With r2SCAN0, we obtain for KReO<sub>4</sub> [C2/c] a computed widest gap near the Fermi level of 6.404 eV and a computed gap between filled and empty levels of 6.404 eV.
With HSE06, we obtain for a C atom occupying a N lattice site (CN) in Co<sub>3</sub>CdN [Pm-3m] (1 of 7 replaced) (remark: doubtful: the cells may be in different spin or electronic states, so their differences needn't come from the stated change) a net spin moment of the cell of 32.19 μB and a largest spin moment on one atom of 1.861 μB.
Calculations on TaNbCrFe [P4mm] with HISS yield a computed band gap of 0.00 eV.
With PBEsol, we obtain for BaAg<sub>2</sub>SiSTe<sub>3</sub> [P1] a formation energy of -0.60 eV per atom.
Calculations on HfPtGe [P31m] with HSE06 (remark: doubtful: the cell's symmetry or starting geometry may have kept it from a lower structure) yield a density of states within about 0.4 eV of the Fermi level of 0.278 states/eV per atom.
Calculations on a neutral O monovacancy (VO) (site 1 of 4) in Sr<sub>3</sub>Al<sub>2</sub>Hf<sub>3</sub>O<sub>12</sub> [R3] (40-atom supercell) with evGW0@r2SCAN (remark: doubtful) yield a computed widest gap near the Fermi level of 3.880 eV.
Calculations on Rb<sub>2</sub>NbCl<sub>6</sub> (1 1 1) [Fm-3m] (slab thickness = 5.7 Å) with WC (remark: doubtful: it includes the strain energy of another functional's geometry) yield a surface energy of 0.08 J/m².
With PET-OMAD-S (machine-learned potential), we obtain for Cs<sub>2</sub>Hg<sub>3</sub>Ge<sub>2</sub>S<sub>8</sub> (0 0 1) [P-1] (slab thickness = 8.5 Å) a surface energy of 0.30 J/m².
Calculations on a Li atom occupying a Na lattice site (LiNa) in NaBa<sub>3</sub>BiO<sub>6</sub> [R-3c] (1 of 4 replaced) with HSE06 yield a computed widest gap near the Fermi level of 3.550 eV and a computed gap between filled and empty levels of 3.550 eV.
With HSE06, we obtain for VSi<sub>2</sub>O<sub>6</sub> (0 0 1) [C2/c] (slab thickness = 5.0 Å) a magnetic moment of 0.11 μB per atom.
With r2SCAN, we obtain for MgZrTiO<sub>5</sub> [C2/m] a formation energy of -3.42 eV per atom.
With HSE06, we obtain for elpasolite Rb<sub>2</sub>NaCrF<sub>6</sub> (1 1 0) (slab thickness = 11.9 Å) a mean distance to the nearest neighbour of 2.131 Å, a distance between the film's outermost nuclei of 11.42 Å and a shortest distance between two atoms of 1.858 Å.
With LDA, we obtain for a Sr atom occupying a Rb lattice site (SrRb) in Rb<sub>2</sub>LiInF<sub>6</sub> [Fm-3m] (1 of 8 replaced) (remark: doubtful) a net spin moment of the cell of 0.000 μB and a largest spin moment on one atom of 0.000 μB.
With rVV10, we obtain for Te2As2S [R-3m] (remark: without LO-TO splitting) a highest zone-center phonon of 213 cm⁻¹.
With HISS+SOC, we obtain for RbZnP [P-6m2] an electron effective mass of 0.21 electron masses.
Calculations on a Li atom occupying an In lattice site (LiIn) in corundum-type In<sub>2</sub>O<sub>3</sub> (doped with 6.25% lithium) with PBEsol yield a net spin moment of the cell of 2 μB and a largest spin moment on one atom of 0.183 μB.
With PBEsol, we obtain for neutral interstitial O (O<sub>i</sub>) in Si<sub>8</sub>CGe<sub>7</sub> [Cm] (32-atom supercell, elemental reference states) a formation energy of -0.60 eV.
Calculations on Bi substituting for Cu in CuZnO2 [P3m1] (11.1% Bi) with r2SCAN yield a lattice constant a of 3.236 Å, a lattice constant c of 5.311 Å, a mean distance from the doped site to its 4 nearest neighbours of 2.230 Å and a change in volume per atom of 3.767 %.
Calculations on La<sub>2</sub>IrRhB<sub>2</sub>N<sub>2</sub> (0 0 1) [P-4m2] (slab thickness = 7.5 Å) with optB88-vdW yield a computed band gap of 0.00 eV.
Calculations on a neutral Zr monovacancy (VZr) (next to 1 C and 2 O) in Zr<sub>4</sub>CO [P2/m] (24-atom supercell) with r2SCAN yield a density of states within about 0.4 eV of the Fermi level of 0.686 states/eV per atom.
Calculations on a slab cut parallel to the (11-20) plane of BaMoF<sub>6</sub> (thickness ≈ 11 Å, indices referred to the ordered cell, Br substituted for the outermost F) with HISS yield an ionization energy of 7.72 eV.
Calculations on a Br atom occupying a Te lattice site (BrTe) (site 2 of 6) in Hg<sub>7</sub>SeTe<sub>6</sub> [Cm] (1 of 18 replaced) with r2SCAN yield a lattice constant a of 8.035 Å, a lattice constant b of 4.642 Å, a lattice constant c of 26.34 Å, a mean distance from the doped site to its 4 nearest neighbours of 3.132 Å and a change in volume per atom of 0.817 %.
Calculations on Mo<sub>2</sub>CoNi [I4/mmm] with SevenNet-0 (machine-learned potential) yield a lowest optical phonon at the zone centre (negative if imaginary) of 80.38 cm⁻¹.
With r2SCAN+D3(BJ)-ATM, we obtain for neutral antisite Bi on the Au sublattice (BiAu) (site 2 of 2) in AuBiO<sub>2</sub> [C2/m] (32-atom supercell) a net spin moment of the cell of 1.999 μB.